DFT results

Within r2SCAN+rVV10, SiMe4 adsorbed on aminated monoclinic HfO2(001), with 3.8 bridging NH2 and 3.8 bridging OH per nm² (molecular adsorption, coverage 0.95 nm⁻²) (remark: the surface is metastable, as it has a lower form) is found to have an E_def(surface) of 0.01 eV, an adsorbate strain energy (distortion/interaction analysis) of 0.02 eV, an adsorbate-surface interaction energy E_int at the adsorbed geometry of -0.53 eV and a dispersion component of the adsorption energy from the nonlocal correlation functional of -0.35 eV.

Within hybrid DFT (HSE06), Hf on Si's site next to N on O's site in α-quartz SiO2 (space group P3221) (charge +2, spin 1/2, about C1 symmetry, nucleus: O with 1 N at 1.32 Å and 1 Si at 1.74 Å, 1.32 Å from the atom with the most spin) is found to have a ¹⁷O HFC principal value A_ii (lowest in magnitude) of 17.7 MHz, a principal component of A(¹⁷O) with the second-largest magnitude of 21.2 MHz, a largest-magnitude principal value of the ¹⁷O hyperfine tensor of -139 MHz and a core contribution to the ¹⁷O Fermi contact term of 42.5 MHz.